Computed values

compound	case	functional	remark	ground-state intrinsic atomic orbital (IAO) charge on the silicon atom [e]
SiO2/4H-SiC(1-100) stack	Si atom (bonded to 1 H at 1.47 Å, 1 O at 1.78 Å and 2 C at 1.85 Å; 0.7 Å from the defect's centre; 0.1 Å into the 4H-SiC from the interface) at a Si dangling bond (backed by three C) with added H (charge +1; spin moment 1 μB; 0.5 Å into the amorphous SiO2 from the interface) in a stack	HSE	one small model of the interface; the defect has rebonded away from its first site	1.08